According to r2SCAN, Mn3V5 (P4/mmm) has an E_form of -0.15 eV per atom.
At the r2SCAN level, Al3Mo (Immm) shows an avg. Bader charge (Mo) of -2.27 e and an avg. Bader charge (Al) of 0.76 e.
According to r2SCAN, HfMgN2 (R-3m) has a CBM effective mass of 0.37 m0.
According to r2SCAN, CSc2Si2Y2 (I4/mmm) has a volume of 20.6 A^3/atom.
According to r2SCAN+rVV10, C15H13N3OS2 (P-1) has an occupation n_2p per C atom of 2.7, a VBM-referenced center of mass of the occupied C 2p partial DOS of -5.00 eV, an occupation n_1s per H atom of 0.7, a VBM-referenced center of mass of the occupied H 1s partial DOS of -5.73 eV, an occupation n_2p per O atom of 4.6 and a VBM-referenced center of mass of the occupied O 2p partial DOS of -3.49 eV.
At the r2SCAN level, Sc8FeAg2 (C2/m) shows a ρλ product along the least favorable axis of 103 ×10⁻¹⁶ Ω m².
According to r2SCAN, YbPdSn (P-62m) has a ρλ product along the least favorable axis of 17.7 ×10⁻¹⁶ Ω m².
According to r2SCAN, AlTmZn (P6_3/mmc) has an incompressibility of 80 GPa.